DFT results

NiAs-type vanadium phosphide (space group P6₃/mmc), nonmagnetic calculation
functional: r²SCAN
formation energy: -0.89 eV/atom
experimental value: VP (P63/mmc): formation enthalpy -255.2 kJ/mol (298 K, relative to red phosphorus)

rhombohedral I₈Mg₃Na₂ (space group R-3m)
functional: r2SCAN+rVV10
formation energy: -1.26 eV/atom

TiCuAl (space group Amm2)
functional: r²SCAN
formation energy: -0.37 eV/atom

CeZnGe2 (space group I4/mmm)
functional: r²SCAN
formation energy: -0.54 eV/atom

trigonal IrLa₃O₁₈Si₆ (space group P3)
functional: r²SCAN
formation energy: -2.98 eV/atom

tetragonal CdCu₂O₄ (space group I4₁/a)
functional: r²SCAN
formation energy: -0.87 eV/atom

cubic CaRu (space group Pm-3m), nonmagnetic calculation
functional: r²SCAN
formation energy: 0.63 eV/atom

orthorhombic La₄O₄S₂Se (space group Amm2)
functional: r²SCAN
formation energy: -3.14 eV/atom

rhombohedral AuIn₄Pt₂ (space group R-3m)
functional: r²SCAN
formation energy: -0.50 eV/atom

tetragonal lithium tellurate (space group P4₁22)
functional: HSE
formation energy: -1.56 eV/atom

NaHf3N4 (space group C2/m)
functional: r²SCAN
formation energy: -1.72 eV/atom

orthorhombic BCuSSe (space group I2₁2₁2₁)
functional: HSE
formation energy: -0.34 eV/atom

orthorhombic Hf₄O₃₂RhSr₂₃ (space group Amm2)
functional: r²SCAN
formation energy: -3.06 eV/atom

tetragonal Na₂OSb₂Ti₂ (space group I4/mmm), nonmagnetic calculation
functional: r2SCAN+rVV10
formation energy: -1.25 eV/atom

orthorhombic GeMg₂N₄Sn (space group Pmn2₁)
functional: r²SCAN
formation energy: -0.60 eV/atom

monoclinic CrPSe₄ (space group C2/m)
functional: r2SCAN+rVV10
formation energy: -0.42 eV/atom